Computed values

Calculations on a neutral Se vacancy (site 4 of 4) in SnGe3Se4 (space group Pm) (32-atom cell) with rev-vdW-DF2 yield an average outward relaxation of the first-neighbor shell around the defect of -0.436 Å and a maximum host-atom displacement of 0.486 Å.